Hf1 O4 Zr1 [Pc, no. 7], nearest-neighbor F(O)–H(i) pair, O site, 1 Hf + 2 Zr neighbours at a mean 2.11 Å, net moment 1 μB at charge -1 and 0 μB at charge -2 by HISS (remark: one charge is never the lowest (negative U); such values missed their lab check) -> ΔE_rel at q = -1, initial geometry q = -2 1.51 eV
Hf2Si2O5N2 glass, reaction Hf-O + NH3 → Hf-NH2 + H-O of one molecule with one Hf-O bond, one representative bond, d(Hf–O) = 2.03 Å, attacked Hf bound to 5 O + 1 N, leaving O to 1 Si + 2 Hf, angles to the bond at O = 84°, 131° by r2SCAN on r2SCAN+rVV10 geometries (remark: barely checked against measurements; a learned potential made the glass; other bonds change too; probably about 0.2 eV too low, to judge by coupled cluster on molecules; the search is unsure in glasses with a metal; the attacked bond doesn't fully break) -> energy of the transition state with respect to the separated reactants (free molecule and glass) 2.18 eV
a-SiO2/a-InGaZnO4 stack, O atom (bonded to 1 H at 1.04 Å and 2 Ga at 1.84 to 1.98 Å; bonded to the added H; 4.6 Å into the amorphous InGaZnO4 from the interface) at a Ga vacancy with added 3 H (charge 0; 3.0 Å into the amorphous InGaZnO4 from the interface) in a stack by HSE06 (remark: one small model of the interface; includes a wider rearrangement of the stack; an unsure alignment; atoms move off their sites) -> net charge on O from ground-state IAO population analysis -0.76 e
isolated In(ads) at step B (triangular microfacet) of Pt(111) by transition-state theory on RPBE with PBEsol's prefactor (remark: the same calculation in r2SCAN+rVV10 missed its lab check on barriers; the program warned about an electronic state) -> terrace site-to-site jump frequency per path at 25 °C 4.9e+10 s⁻¹
amorphous In-Ga-Zn oxide (In:Ga:Zn = 1:1:4), Ga atom (bonded to 4 O; 3.94 Å from the defect) at an O vacancy with one H 3.0 Å away (charge -1; as H on metal; the missing O was bonded to 1 In and 2 Zn; the metals nearest to the vacant site are In at 1.5 Å, Zn at 1.7 Å, Zn at 2.6 Å, Ga at 3.1 Å and Zn at 3.1 Å) by LAK on r2SCAN geometries (remark: such values missed their lab check; a learned potential made the glass; metals trap two of the electrons, and in HSE06 such forms are almost never as stable as charge +1) -> gallium-71 quadrupolar coupling C_Q -13.8 MHz
surface-hydroxylated m-HfO2(-111) (2.3 OH_t and 2.3 OH_br per nm²), O atom (in C5CrO5; bonded to C; O-C 1.15 Å) of the adsorbed product of the step Cr(CO)6 → Cr(CO)5* + CO, surface coverage 0.76 nm⁻² by r2SCAN+rVV10 (remark: the product may have lower forms) -> z − z(top heavy atom of the adsorbate-free surface) 4.6 Å
the reaction HfI4(g) + 4 SiH4(g) → HfSi2(s) + 2 SiI2(g) + 8 H2(g) by RPBE//rev-vdW-DF2 (remark: this method missed its lab check, putting depositions too far uphill) -> reaction energy (electronic) 3.32 eV, reaction Gibbs energy at 200 °C with all gaseous species at partial pressures of 1 bar 0.26 eV, reaction Gibbs energy at 300 °C with all gaseous species at partial pressures of 1 bar -0.31 eV, reaction Gibbs energy at 400 °C with all gaseous species at partial pressures of 1 bar -0.90 eV
extra Ta atom in OSG (SiCOH) in which one quarter of the bridges are CH2, q = +1, average of the lowest-energy sites of the cells by r²SCAN (remark: this method missed its lab check; the glass is a bond-switching model) -> shortest Ta–X distance (X = any atom) 1.77 Å
amorphous Ga-Zn oxide (Ga:Zn = 1:1), O atom (bonded to 3 Ga; 3.25 Å from the defect) at an O vacancy holding one H (charge -1; as H on metal; the missing O was bonded to 2 Ga and 1 Zn; nearest metals Ga at 1.9 Å, Zn at 2.1 Å, Ga at 2.6 Å, Zn at 3.0 Å and Zn at 3.1 Å) by r²SCAN (remark: such values missed their lab check; a learned potential made the glass; metals trap two of the electrons) -> ¹⁷O NMR quadrupolar coupling parameter C_Q 4.96 MHz, EFG asymmetry parameter η 0.33
subsurface O_i in Rh(100), O: 1.7 at./nm², strongest-binding site 2.15–4.3 Å deep by rev-vdW-DF2 -> largest atomic displacement in the host lattice 0.35 Å, energy cost of distorting the host lattice 1.77 eV
bare InP(110) surface, etch step *PH2 + *PH → *P + PH3(g) (PH3 forming from PH2 and a neighbouring PH; once the site has reacted with 3 HF), cell area 1.47 nm² by r2SCAN+rVV10 (remark: not checked against measurements; a higher saddle may lie on the way; the initial surface may have a lower form; the reference surface relaxed to a lower form; the saddle covers only a later part of the step; the saddle covers only part of the step) -> reverse activation energy from the adsorbed products 0.40 eV
Zn2SiO4 glass, reaction Zn-O + NH3 → Zn-NH2 + H-O of one molecule with one Zn-O bond, at one 3.35 Å bond picked for a low transition state, with the attacked Zn bonded to 3 O, and the leaving O to 1 Si and 2 Zn at angles of 65°, 113° and 139° to the bond, at the transition state by r2SCAN+rVV10 (remark: a learned potential made the glass; other bonds change too; the attacked bond doesn't fully break) -> imag. freq. (rest of host fixed) 156 cm-1, d(Zn–O) between the attacked and leaving atoms 3.09 Å, Zn–N distance (attacked atom to the molecule's N) 1.95 Å, N(molecule)–H(transferred) distance 1.60 Å, interatomic distance between the departing O and the migrating H 1.05 Å
α-cristobalite SiO2(101) with 4.9 single silanols per nm², reaction O-InMe2* + OH → O-InMe(OH)* + Me (ligand's substitution by a radical; following O-H* + InMe3 → O-InMe2* + CH4; the grafted In is bonded to one O and one OH of the surface), 1.63 nm² cell by r2SCAN+rVV10 (remark: not checked against measurements) -> overall reaction energy ΔE (isolated reactants → isolated products) -1.37 eV, final-state energy with the by-product desorbed, referenced to the isolated reactants (best site found) -1.53 eV, ΔE (separated reactants → adsorbed products, before desorption) -1.67 eV, desorption energy of the gas-phase product 0.31 eV
subsurface F migration toward the (111) surface of Mo, most weakly bound atom of a 9.7 atoms/nm² F adlayer (5 per cell), the rest remaining adsorbed, from its most stable site at a depth of 2.15–4.3 Å to its most stable subsurface site within 2.15 Å of the surface by BEEF-vdW on rescaled rev-vdW-DF2 geometries (remark: not checked against measurements; metastable, as a structure with another adatom moved lies lower) -> overall energy barrier without zero-point correction 0.23 eV
fluorinated bixbyite In2O3(111), with 3.4 bridging F per nm², recoil ejection of O from the surface, kick along the outward normal to the O atom, which has 3 O-In bonds to the surface and lies 0.63 Å below the highest atom, 1.78 nm² cell at 0 K, one trajectory after a recoil of 6.958 eV by r2SCAN molecular dynamics -> mag. moment on the O (atomic spheres, 5.99 fs) 0.00 Bohr magnetons, mag. moment on the O (atomic spheres, 12.8 fs) 0.00 Bohr magnetons, mag. moment on the O (atomic spheres, 20.12 fs) 0.63 Bohr magnetons, mag. moment on the O (atomic spheres, 31.84 fs) 1.22 Bohr magnetons, mag. moment on the O (atomic spheres, 46.86 fs) 1.34 Bohr magnetons, mag. moment on the O (atomic spheres, 67.73 fs) 1.43 Bohr magnetons
amorphous HfO2 film on a monolayer of MoS2, O atom (bonded to 3 Hf at 1.98 to 2.20 Å; 2.4 Å from the defect's centre; 2.6 Å into the amorphous HfO2 from the interface) at an O dangling bond (backed by three Hf) (charge -1; 1.5 Å into the amorphous HfO2 from the interface) in a stack by HSE06 ΔSCF on HSE06+D3(BJ) geometries (remark: atoms' shifts narrowly missed their lab check; one small model of the interface) -> O 1s binding energy shift relative to the average inside the defect-free amorphous HfO2 -0.67 eV